Computed values

According to r2SCAN meta-GGA, Zn4HgS3Se2 (space group R3m, rhombohedral) (remark: without LO-TO splitting) has a highest-frequency Γ mode without LO–TO splitting of 333 cm-1.

At the MEAM (force field) level, Cu2Pd (space group C2/m, monoclinic) (+2.4% [100] uniaxial strain) (remark: without LO-TO splitting) shows a highest-frequency Γ mode without LO–TO splitting of 204 cm-1.